Computed values

r²SCAN+rVV10 gives a Hf atom (in Cl3Hf; bonded to 3 Cl, and to As of the surface) of the adsorbed product of the step HfCl4 → HfCl3* + Cl* on clean InAs(110) slab (0.64 nm⁻² coverage) (remark: the product may have lower forms) a smallest bond length d(Hf–Cl) of 2.29 Å, a longest Hf–Cl bond length of 2.34 Å, a Hf(adsorbate)-As(surface) bond distance of 2.57 Å and a perpendicular height above the outermost heavy atom of the adsorbate-free substrate of 1.6 Å.